Simulation summary

1. Ni₃₆Al₂₄O₄₀ with an amorphous structure, quenched from the melt, started from a ferromagnetic spin configuration: PBEsol (remark: its elements have begun to separate, so it may depend on the cell's size; one sample has a void; a learned potential made the glass) density 4.90 g/cm³
2. molybdenum (space group Im3̄m, cubic), randomly distributed Ru_Mo substitutional defects, c = 6.0/100 per lattice site: PBEsol density 10.6 g/cm³, volume change from the perfect crystal with as many sites (uncertain by 0.5 points or more) -0.7 %
3. solid Zr2(C12H22N2Si2)2(NMe2)4, crystalline molecular solid, C2/c symmetry, primitive-cell Z = 2: rev-vdW-DF2 density 1.346 g/cm³, lattice constant along the unique axis 10.118 Å